CaNi2Ga2 intermetallic, (100) thin film, about 8 Å thick | HSE | density of states within about 0.2 eV of the Fermi level: 0.432 states/eV per atom
Fe4Pt3Ni (P4/mmm), (110) surface, 7.5 Å film | HSEsol (remark: doubtful: it includes the strain energy of another functional's geometry) | surface energy: 2.3 J/m²
Hg3STe2 (C2) | GGA-PBEsol | shear modulus (Hill average): 12.70 GPa | Young's modulus (Hill average): 32.10 GPa | Poisson's ratio (Hill average): 0.263
SrYCuS3 (Cmcm) | HSEsol | calculated widest gap near the Fermi level: 2.332 eV | calculated gap between filled and empty levels: 2.332 eV